Task: estimate the harmonic transition-state theory on rev-vdW-DF2 result for the elementary step CH3C(O)CHCCHCH* + * → CH3C(O)CHCCHC* + H* on Ir(111) (remark: this method missed its lab check on barriers).
Answer: log10 of the forward rate constant in s⁻¹ at 200 °C 8.6, log10 of the forward rate constant in s⁻¹ at 300 °C 9.4, log10 of the forward rate constant in s⁻¹ at 400 °C 9.9 and log10 of the reverse rate constant in s⁻¹ at 300 °C, per site at unit coverages 8.7

Task: estimate the harmonic transition-state theory on RPBE//rev-vdW-DF2 result for the C6H6(a) + O(a) → cyclo[CCHCHCHCHCH](a) + OH(a) step on the Mo(111) slab.
Answer: log10 k_fwd (s⁻¹ per site, unit coverages) at 200 °C 1.4, log10 k_fwd (s⁻¹ per site, unit coverages) at 300 °C 3.3, log10 k_fwd (s⁻¹ per site, unit coverages) at 400 °C 4.7 and log10 of the reverse rate constant in s⁻¹ at 300 °C, per site at unit coverages 7.9

Q: What does harmonic transition-state theory on rev-vdW-DF2 give for the reaction Rh(C2H5)Cl2* → RhCl2* + C2H5* on Rh(111) (remark: this method missed its lab check on barriers)?
A: The log10 of the forward rate constant in s⁻¹ at 200 °C is 7.0, the log10 of the forward rate constant in s⁻¹ at 300 °C is 7.9, the log10 of the forward rate constant in s⁻¹ at 400 °C is 8.6 and the log10 of the reverse rate constant in s⁻¹ at 300 °C, per site at unit coverages is 7.2.

Task: estimate the harmonic transition-state theory on RPBE//rev-vdW-DF2 result for CH2CHCH(ads) → CHCHCH(ads) + H(ads) on hexagonal MoSi2(10-11) (Si termination).
Answer: log10 of the forward rate constant in s⁻¹ at 200 °C 6.1, log10 of the forward rate constant in s⁻¹ at 300 °C 7.2, log10 of the forward rate constant in s⁻¹ at 400 °C 8.0 and log10 of the reverse rate constant in s⁻¹ at 300 °C, per site at unit coverages 4.0

Task: estimate the harmonic transition-state theory on optB88-vdW//rev-vdW-DF2 result for Al(CH3)Cl(a) → Al(CH3)(a) + Cl(a) on Al3Sc(111)-Al/Sc (remark: the same calculation in rev-vdW-DF2 missed its lab check on barriers).
Answer: log10 of the forward rate constant in s⁻¹ at 200 °C 10.8, log10 of the forward rate constant in s⁻¹ at 300 °C 11.2, log10 of the forward rate constant in s⁻¹ at 400 °C 11.4 and log10 of the reverse rate constant in s⁻¹ at 300 °C, per site at unit coverages 11.3

Q: What does harmonic transition-state theory on RPBE//rev-vdW-DF2 give for the reaction RuCp2* → Ru(cyclo[CCHCHCHCH])(Cp)* + H* on Ru(0001) precovered with 10.1 H per nm² (simulation cell of 1.59 nm² in the surface plane) (remark: the search may have missed a lower arrangement of the layer; may be too fast, as any rise to the separated fragments isn't counted; the reactant is unbound in this method, so this means little)?
A: The log10 of the forward rate constant in s⁻¹ at 200 °C is 12.1, the log10 of the forward rate constant in s⁻¹ at 300 °C is 12.2 and the log10 of the forward rate constant in s⁻¹ at 400 °C is 12.3.

Q: What does harmonic transition-state theory on rev-vdW-DF2 give for the decomposition of adsorbed cyclo[CH(SiCl)CHCHCHCH] to surface-bound cyclopentadienyl and SiCl on the silicon-terminated (021) face of C49-TiSi2 (lattice constants a < c < b) (remark: this method missed its lab check on barriers)?
A: The log10 of the forward rate constant in s⁻¹ at 200 °C is 7.3, the log10 of the forward rate constant in s⁻¹ at 300 °C is 8.5, the log10 of the forward rate constant in s⁻¹ at 400 °C is 9.4 and the log10 of the reverse rate constant in s⁻¹ at 300 °C, per site at unit coverages is 6.6.

Task: estimate the harmonic transition-state theory on RPBE//rev-vdW-DF2 result for the conversion of the adsorbed acetylacetonate complex Al(acac)I to Al(acac)* and I* on IrAl(110) terminated by a mixed aluminum–iridium layer (acac: acetylacetonate) (remark: DFT didn't follow the whole path).
Answer: log10 of the forward rate constant in s⁻¹ at 200 °C 13.0, log10 of the forward rate constant in s⁻¹ at 300 °C 13.1, log10 of the forward rate constant in s⁻¹ at 400 °C 13.1 and log10 of the reverse rate constant in s⁻¹ at 300 °C, per site at unit coverages 1.1

Task: estimate the harmonic transition-state theory on RPBE//rev-vdW-DF2 result for the dissociation of adsorbed CH3C(CH)C(CH2)CH3 into adsorbed CH3C(C)C(CH2)CH3 and adsorbed H on the Ru/Si-terminated (110) surface of CsCl-type RuSi.
Answer: log10 of the forward rate constant in s⁻¹ at 200 °C 8.5, log10 of the forward rate constant in s⁻¹ at 300 °C 9.6, log10 of the forward rate constant in s⁻¹ at 400 °C 10.3 and log10 of the reverse rate constant in s⁻¹ at 300 °C, per site at unit coverages 10.3

Task: estimate the harmonic transition-state theory on RPBE//rev-vdW-DF2 result for CHCHC(O)CHCCHC* dissociation into CCHCCHCO* and C2H2* on Ni(111).
Answer: log10 of the forward rate constant in s⁻¹ at 200 °C 6.9, log10 of the forward rate constant in s⁻¹ at 300 °C 8.0, log10 of the forward rate constant in s⁻¹ at 400 °C 8.8 and log10 of the reverse rate constant in s⁻¹ at 300 °C, per site at unit coverages 3.3

Q: What does harmonic transition-state theory on r2SCAN+rVV10//rev-vdW-DF2 give for the reaction CH3C(C)NCCH* → CH3C(C)NC* + CH* on Co/Si-terminated CoSi(100) (remark: the same calculation in rev-vdW-DF2 missed its lab check on barriers; the slab's lower magnetic state isn't used)?
A: The log10 of the forward rate constant in s⁻¹ at 200 °C is 0.0, the log10 of the forward rate constant in s⁻¹ at 300 °C is 2.3, the log10 of the forward rate constant in s⁻¹ at 400 °C is 4.0 and the log10 of the reverse rate constant in s⁻¹ at 300 °C, per site at unit coverages is 3.1.